Calculated properties

PBE+D3(BJ) gives Hf2ZrPtS8 (space group P-1) a m_e* of 0.51 m0.